First-principles data

Q: What does PBE0-D3(BJ) give for gaseous Cr(PF3)3 (remark: a ground state's spin is unsure)?
A: The shortest Cr-P distance (centre to ligand) is 2.267 Å, the longest Cr-P distance (centre to ligand) is 2.303 Å, the intrinsic atomic orbital charge on the central Cr is 0.22 e and the Bader charge on the central Cr is 0.64 e.